ScCr$_2$B$_6$ (space group Immm, orthorhombic) by r2SCAN meta-GGA => V/N 8.8 Å³/atom
CaAgScTe3 (space group Cmcm) by r²SCAN+rVV10 => V/N 27.5 Å³/atom
Hf$_3$Cr$_2$Ga$_6$ (space group Pmmn, orthorhombic) by r2SCAN meta-GGA => V/N 16.7 Å³/atom
Ca4Mg3Cu2 (space group C2/m) by r2SCAN meta-GGA => V/N 28.1 Å³/atom